Computed values

Calculations on pyrochlore Mn$_2$Sb$_2$O$_7$ with r2SCAN+U yield a per-axis rms displacement of Mn atoms from equilibrium at 0 K of 0.052 Å, a per-axis rms displacement of Sb atoms from equilibrium at 0 K of 0.028 Å and a per-axis rms displacement of O atoms from equilibrium at 0 K of 0.057 Å.

Calculations on BaVN$_2$ (Cmce) (at a temperature of 600 K) with r2SCAN meta-GGA yield a cubic anharmonicity of the forces at classical thermal amplitudes as a percentage of the harmonic term of 21, a percentage contribution of four-phonon processes to the scattering of heat-carrying phonons of 16 and a coherence contribution to lattice thermal conductivity in percent of 18.